Computed values

Q: What does r2SCAN meta-GGA give for an O atom (bonded to 3 In; 3.95 Å from the defect) at an O vacancy (charge 0; the missing O was bonded to 2 In and 1 Ga; nearest metals Ga at 1.9 Å, In at 1.9 Å, In at 2.4 Å, Zn at 3.3 Å and Zn at 3.4 Å) in low-density amorphous InGaZnO₄ (4.75 g/cm³) (remark: not checked against measurements; a learned potential made the glass; the structure isn't a minimum in HSE06; with the core hole its sign may differ)?
A: The O 1s binding energy shift in the initial-state approximation, relative to the O mean in the pristine film is 0.15 eV and the defect-induced initial-state shift in the O 1s binding energy of the same atom is 0.06 eV.